Calculated properties

ZnTa2O6 (space group P42/mnm) by HSE06 -> magnetization M 0.00 Bohr magnetons per atom